DFT results

Formula, Space group, Theory, Energy released on reaction with solid S (RPA) [eV per S atom]
hexagonal MoNiP, "P-62m, No. 189", the RPA on a reaction (on r²SCAN's orbitals), 1.18
tetragonal SrCo2Ge2, "I4/mmm, No. 139", the RPA on a reaction (on r²SCAN's orbitals), 3.84